First-principles data

crystal; space group; system; theory; calculated VBM–CBM gap [eV]
Hf3N8Si3; C2, #5; -; HSE06@PBE; 3.0
HfN7V2Zr4; Cm, #8; -; DFT-PBE; 0.0
ordered LiTa0.5Nb0.5O3; C2, #5; (001) biaxial strain, ε_∥ = -2.25%, ε_⊥ = 0; DFT-PBE; 3.6
ZrTi2MoN4; R3m; -; DFT-PBEsol; 0.0